Simulation summary

Q: What does r²SCAN give for Pd6Au2Ga (P42/mnm)?
A: The shortest Pd–Ga bond length is 2.59 Å and the shortest Pd–Au bond length is 2.70 Å.

Task: estimate the r²SCAN result for LaAcO₂(O₂) (Cm, #8).
Answer: shortest O–O distance 1.49 Å, shortest La–O bond length 2.42 Å and shortest Ac–O bond length 2.47 Å

Task: estimate the r²SCAN result for La₈IrIn₂ (C2/m, #12).
Answer: shortest La–Ir bond length 2.77 Å, shortest La–La distance 3.14 Å and shortest La–In bond length 3.42 Å

Task: estimate the r²SCAN result for Rh2ZnAl (Fm-3m).
Answer: shortest Rh–Al bond length 2.58 Å and shortest Rh–Zn bond length 2.58 Å

Q: What does r²SCAN give for GdCmZr₂O₇ (Imma, #74)?
A: The shortest Zr–O bond length is 2.09 Å, the shortest Gd–O bond length is 2.27 Å and the closest curium–oxygen separation is 2.33 Å.

Task: estimate the r²SCAN result for Ta₅Nb₄In₂ (C2/m, #12).
Answer: shortest Ta–Nb bond length 2.79 Å, shortest Ta–Ta distance 2.84 Å and shortest Ta–In bond length 2.93 Å

Q: What does r²SCAN give for NiPd₂S₂ (Ibam, #72)?
A: The shortest Ni–S bond length is 2.25 Å and the shortest Pd–S bond length is 2.36 Å.

Task: estimate the r2SCAN+rVV10 result for K₂IrBr₆ (C2/m, #12).
Answer: shortest Ir–Br bond length 2.46 Å and shortest K–Br bond length 3.33 Å

Q: What does r²SCAN give for LaCo₂SiP (I4mm, #107)?
A: The shortest Co–P bond length is 2.25 Å, the shortest Co–Si bond length is 2.28 Å and the shortest La–Co bond length is 3.14 Å.

Task: estimate the r2SCAN+rVV10 result for CaPtH₂F₈ (C2/m, #12).
Answer: shortest H–F bond length 1.00 Å, shortest Pt–F bond length 1.94 Å and shortest Ca–F bond length 2.27 Å

Task: estimate the r2SCAN+rVV10 result for InTaI₆ (C2/m, #12).
Answer: shortest Ta–I bond length 2.75 Å and shortest In–I bond length 3.14 Å

Q: What does r2SCAN+U give for NaUF₅ (P2₁/c, #14)?
A: The shortest U–F bond length is 2.13 Å and the shortest Na–F bond length is 2.22 Å.